Calculated properties

[PET-OMat-S (machine-learned potential)] Sc₄PN₃ [Pm3̄m, no. 221]: GH = 100.7 GPa, Young's modulus (Voigt–Reuss–Hill average) = 237.9 GPa, frequency of the highest optical mode at Γ in the computed cell = 518.5 cm-1, Poisson's ratio from the Hill-averaged bulk and shear moduli = 0.182, polycrystalline longitudinal elastic wave velocity vl = 8.149 km/s, transverse elastic wave velocity in the polycrystal = 5.082 km/s
[PET-OMAD-S (machine-learned potential)] W3SnS7Se [P3m1], Bi substituting for S (site 7 of 7), 1 in 21 (remark: doubtful: it includes the strain energy of another functional's geometry): substitutional energy = 2.24 eV
[HSE] Y₂Co₂Zn [Immm, no. 71], (100) surface, 6.1 Å film (remark: doubtful: it includes the strain energy of another functional's geometry): surface energy = 1.49 J/m²
[r²SCAN] ordered Hg₀.₂₅Zn₀.₇₅S [Amm2, no. 38]: bulk elastic modulus = 72 GPa
[GGA-PBEsol] MgZr₃N₄ [I4/mmm, no. 139], (100) surface, 9.0 Å film: workfunction = 2.41 eV
[HSE] Sr₂Pt₄PdGa₃ [P4̄m2, no. 115], neutral vacant Pt site (site 3 of 3), 30-atom cell, from the pure elements (remark: doubtful: it includes the strain energy of another functional's geometry): defect formation energy = 0.79 eV
[GGA-PBEsol] Co₈In [I4/mmm, no. 139], (001) surface, 3.6 Å film: average nearest-neighbour interatomic distance = 2.363 Å, vertical distance between the film's topmost and bottommost nuclei = 3.024 Å, shortest interatomic distance d_min = 2.313 Å
[GGA-PBEsol] scheelite ZrGeO₄, substitutional B impurity at the Ge site, 1 in 8: substitutional energy = 1.64 eV
[GGA-PBEsol] BaMgAuAg [R3m, no. 160]: electronic DOS in a window of about ±0.4 eV centered on the Fermi energy = 0.485 states/eV per atom
[r²SCAN] Ba2LaRuS2O4 [I4/mmm] (remark: not the ground state; doubtful: the cell and its end members may not have kept one structure): mixing enthalpy with respect to Fm3̄m Ba₂LaRuO₆ and Fm3̄m Ba₂LaRuS₆ = 120.1 meV/atom
[HSE] Y2IrSi [Amm2], (010) surface, 10.3 Å film (remark: doubtful: it includes the strain energy of another functional's geometry): surface energy = 1.41 J/m²
[HSE] Hf4Zr2FeAs2 [Amm2]: transverse elastic wave velocity in the polycrystal = 2.840 km/s, Debye temperature from elastic constants = 352.2 K